Computed values

CsLi2Sb [Amm2] was studied in DFT (PBEsol), where its elastic Debye temperature equals 166.8 K.
Within DD-RSH-CAM, LuH2S2Cl [P21/m] is found to have a computed band gap of 4.36 eV.
Within PET-OMAD-S (machine-learned potential), ordered In0.2Ga0.8Sb [R3m] is found to have a volume of 29.7 Å³ per atom.
Within DFT (PBEsol), Al2BP3 [Imm2] (+0.75% biaxial strain in the (001) plane) is found to have a computed smallest direct gap of 0.999 eV.
Within N12, MgCdZn2O4 [Cmmm] (+2.25% shear strain between [010] and [001]) is found to have an energy relative to the unstrained cell of 0.632 meV/atom and a shear stress of 1.018 GPa.
Within PBEsol+D3(BJ), Sr4ZnO5 [I4/mmm] is found to have an energy of formation of -2.78 eV per atom.
ordered Ba2Si0.5Ge0.5O4 [Pmn21] (at 16 GPa) was studied in HSE06 hybrid DFT, where its computed smallest direct gap equals 6.814 eV.
Within PET-OMat-S (machine-learned potential), ordered Mg0.8Zn0.2O [I4/mmm] (at 6 GPa) is found to have a volume of 9.4 Å³ per atom.